- Tl$_2$SiS$_3$ (#2): r2SCAN+rVV10 bulk modulus divided by modulus of rigidity 2.36, longitudinal sound velocity 2.47 km s⁻¹, shear-wave speed c$_s$ 1.29 km s⁻¹, average elastic wave velocity v$_m$ 1.44 km s⁻¹, Debye temperature θ$_D$ 145 K, κ$_{min}$ 0.32 W/m·K
- Mg$_3$HfPd$_4$ (#139): DFT-r2SCAN (remark: metallic, and in good metals electrons carry most of the heat) bulk modulus divided by modulus of rigidity 3.34, longitudinal sound velocity 4.33 km s⁻¹, shear-wave speed c$_s$ 2.00 km s⁻¹, average elastic wave velocity v$_m$ 2.26 km s⁻¹, Debye temperature θ$_D$ 264 K, κ$_{min}$ 0.72 W/m·K
- Tl$_4$PbSe$_3$ (#140): r2SCAN+rVV10 bulk modulus divided by modulus of rigidity 2.12, longitudinal sound velocity 2.62 km s⁻¹, shear-wave speed c$_s$ 1.41 km s⁻¹, average elastic wave velocity v$_m$ 1.57 km s⁻¹, Debye temperature θ$_D$ 154 K, κ$_{min}$ 0.33 W/m·K
- CdIn$_4$P$_4$Se (#160): r2SCAN+rVV10 bulk modulus divided by modulus of rigidity 2.31, longitudinal sound velocity 4.62 km s⁻¹, shear-wave speed c$_s$ 2.42 km s⁻¹, average elastic wave velocity v$_m$ 2.71 km s⁻¹, Debye temperature θ$_D$ 272 K, κ$_{min}$ 0.60 W/m·K